Simulation summary

r2SCAN+rVV10 run on AgCuF4 (space group P21/c) finished: net moment = 0.33 μB/atom
r²SCAN run on BaAuSb2 (space group P21/m) finished: net moment = 0.00 μB/atom